Simulation summary

[r²SCAN] TaNbP2 in C2, neutral Ta vacancy (site 2 of 2), 36-atom cell: mean outward shift of the defect site's first shell of neighbours = -0.015 Å, largest shift of a host atom = 0.071 Å
[GGA-PBEsol] orthorhombic Ir₂Co₄Pt(100) surface in Imm2, 6.5 Å film: work function = 4.74 eV